Simulation summary

r2SCAN gives Ta$_2$MnCu$_3$Cs$_6$Se$_4$S$_8$ (No. 70) a bulk modulus K of 18 GPa. r²SCAN+rVV10 gives Al$_{19}$Ti$_3$Zr$_2$Sc$_4$(117) surface (No. 123) a surface energy γ of 1.6 J m-2.